Simulation summary

crystal; symmetry; case; theory; remark; heat of formation [eV per atom]
Ta3VSe10; Amm2; -; PBEsol; -; -0.27
CdMn3Se4; P3m1, #156; -; PBE; -; -0.40
CaSnCdO3; P4mm, #99; -; MACE-MPA-0 (machine-learned potential); doubtful: it includes the strain energy of another functional's geometry; -1.65
Ag3Fe; Fm-3m, #225; -; AM05; -; 0.35
Sn4C3Ge; P3m1; -; rev-vdW-DF2; -; 0.75
Pr7Co4Pb13; P4/m; -; PBE; -; -0.28
Y2GaAlP4; Cm; -; PBEsol; -; -0.61
ordered K0.5Li0.5TaO3; C2, #5; -; LDA; doubtful: it includes the strain energy of another functional's geometry; -3.01
YGaN2; R-3m, #166; -; PBEsol; -; -0.94
GdZn3As3; Pnma, #62; -; PBE+U; -; -0.49
Ru2Co2PdSi10; R3m, #160; -; r2SCAN; -; -0.31
ordered In0.25Sc0.25Al0.5N; P-42m, #111; -; r2SCAN; -; -1.21
LaAs3O8; Cm, #8; -; LDA; doubtful: it includes the strain energy of another functional's geometry; -1.82
Sc2GaN3; C2/m; -; PBEsol; -; -1.41
Y2CdP2Br2; R3m, #160; -; PBE; -; -1.20
Hg2Sb2Te5; P3m1; P3m1 order with 29% unlike pairs; LDA; doubtful: it includes the strain energy of another functional's geometry; -0.08